Computed values

| Compound | Space group | Case | Functional | Strain energy per atom [meV/atom] | Applied uniaxial stress (σ > 0 for tension) [GPa] |
|---|---|---|---|---|---|
| hexagonal ordered W0.5Mo0.5O2 | P-6m2, hexagonal | uniaxial strain ∥ [1-100]: -0.5% | PET-MAD-S 1.6+D3(BJ) (machine-learned potential) | 0.306 | -2.026 |